Computed values

r²SCAN+rVV10, averaged at 300 K predicts that Cd<sub>5</sub>Hg<sub>3</sub>As<sub>4</sub>Br<sub>4</sub> (Pmm2, #25) has an average hole effective mass of 0.55 m0.